Simulation summary

Calculations on a defect pair of lithium replacing gallium and magnesium replacing gallium in wurtzite GaN (charge -1, spin 1, about Cs symmetry, nucleus: Ga with 4 N at 1.95 Å, 5.99 Å from the atom with the most spin) with r²SCAN on HSE06 geometries yield a C_Q(⁶⁹Ga) of 0.38 MHz and a spin-up minus spin-down electron count in the atom's Voronoi cell of -0.002 electrons.

With r²SCAN on HSE06 geometries, we obtain for a defect pair of indium replacing gallium and magnesium replacing gallium in beta-Ga₂O₃ in #12 (charge 0, spin 1/2, on the Ga site with 6 O at a mean 2.00 Å and the Ga site with 6 O at a mean 2.00 Å, about C1 symmetry, nucleus: Ga with 6 O at 1.93 to 2.09 Å, 2.09 Å from the atom with the most spin) a C_Q(⁶⁹Ga) of 17.2 MHz and a spin-up minus spin-down electron count in the atom's Voronoi cell of -0.006 electrons.

Calculations on a defect pair of tungsten replacing indium and a zinc vacancy in GaInO₄Zn in #10 (Ga and Zn ordered in rows, charge 0, spin 1/2, on the In site with 6 O at a mean 2.19 Å, about C1 symmetry, nucleus: Ga with 5 O at 1.86 to 2.04 Å, 3.15 Å from the atom with the most spin) with r²SCAN on HSE06 geometries (remark: sensitive to the k-mesh) yield a C_Q(⁶⁹Ga) of 19.5 MHz and a spin-up minus spin-down electron count in the atom's Voronoi cell of 0.011 electrons.

With PBEsol on HSE06 geometries, we obtain for a defect pair of gallium replacing aluminum and zirconium replacing aluminum in wurtzite AlN (charge 0, spin 1/2, about Cs symmetry, nucleus: Ga with 4 N at 1.92 to 1.96 Å, part of the defect, 3.32 Å from the atom with the most spin) a C_Q(⁶⁹Ga) of -7.74 MHz and a spin-up minus spin-down electron count in the atom's Voronoi cell of 0.018 electrons.